trigonal In₆Se₅S in P3m1 by rev-vdW-DF2 (remark: without LO-TO splitting) -> highest Γ-point phonon frequency 252 cm^-1